[DFT (r2SCAN)] GdHg(110) slab (Pm3̄m, No. 221), 13.1 Å film: calculated bandgap energy = 0.00 eV
[PBEsol+DMFT] Ru₇CuAl₆ (P4/mmm, No. 123), cadmium at the aluminum position (CdAl) (site 1 of 3), 16.7% Cd: largest local d moment surviving at long times in the paramagnet = 0.309 μB, maximum instantaneous local moment of a d shell = 1.526 μB
[r2SCAN+rVV10] Nb₄GeSe₈ (C2/m, No. 12): lattice parameter a = 27.38 Å, b lattice parameter = 3.492 Å, c = 6.026 Å, density ρ = 6.356 g/cm³, ⟨d_NN⟩ = 2.601 Å, conventional unit cell angle β = 102.6 deg
[PBEsol+DMFT] Sc2FeCo3 (R-3m), Hf substituting for Sc, 1 in 8: largest local d moment surviving at long times in the paramagnet = 1.450 μB, maximum instantaneous local moment of a d shell = 2.176 μB
[PET-OMat-S (machine-learned potential)] MgPt₂Al(100) slab (I4/mmm, No. 139), 4.1 Å film: surface energy per unit area = 1.20 J m-2
[DFT-LDA] GaSBr (Pmn2₁, No. 31), 2D slab, 2 layers: ionization potential = 6.27 eV
[PET-OMat-S (machine-learned potential)] Cs₅AuAs₂ (R3̄m, No. 166): formation enthalpy = -0.40 eV/atom
[HSEsol] SrPd2InSn, (100) film, about 9 Å thick (on the ordered crystal's own axes), with Si for the outermost Sn: work function φ = 3.65 eV
[DFT-LDA] La₆SnO₁₂ (R3̄, No. 148), neutral lanthanum self-interstitial (Laᵢ), 38-atom cell, from the pure elements (remark: doubtful: it includes the strain energy of another functional's geometry): E_form = -8.42 eV
[DFT (PBEsol)] Zr₂Pd₉Zn (P4/mmm, No. 123), silver at the palladium position (AgPd) (site 4 of 4), 1 in 36: energy of substitution = 0.38 eV
[HSE12s] Ni3Fe (P4/mmm): DOS within ~0.2 eV of E_F = 0.402 states/eV per atom, spin polarization around the Fermi energy = -50.19 %, largest atomic spin magnetic moment = 3.443 μB [observed: Ni3Fe (Cu3Au type, Pm-3m): ordered moment 2.99 μB (for Fe, ordered state)]
[vdW-DF] La₆Te₃SeS₂(010) slab (C2/m, No. 12), 12.9 Å film (remark: doubtful): work function φ = 2.37 eV
[r2SCAN+rVV10] GeSe2 (I-42d), Zn substituting for Ge, 1 in 10: energy of substitution = 1.15 eV
[vdW-DF-cx] VPt₄ (I4/m, No. 87) (remark: doubtful: it includes the strain energy of another functional's geometry): formation enthalpy = -0.37 eV/atom
[PBEsol+DMFT] FeRhNi2 (P4/mmm): largest local d moment surviving at long times in the paramagnet = 2.491 μB, maximum instantaneous local moment of a d shell = 2.752 μB
[rev-vdW-DF2] Bi3SbSe8 (P1): ΔE_mix vs. C2/m SbSe₂ and C2/m BiSe₂ = 0.705 meV atom⁻¹